First-principles data

Within r2SCAN with HSE06 band edges, Pd on Zr's site in Pb2ZrTiO6 [R3m] (with the pure elements as reservoirs) (remark: not checked against measurements) is found to have a defect formation energy E^f for a mid-gap Fermi level of 9.49 eV and a thermodynamically stable charge state at E_F = E_VBM + E_g/2 of -2 e.